We ran B3LYP-D4/C-PCM with no outer waters on aqueous [RuO2(OH)(H2O)2]⁺ (trigonal bipyramidal, singlet) (remark: a closed shell was kept, though an open one is lower) and found that its bond length from Ru to oxo is 1.676 Å, its bond length from Ru to hydroxide is 1.875 Å, its shortest bond length from Ru to water is 2.062 Å and its longest bond length from Ru to water is 2.101 Å.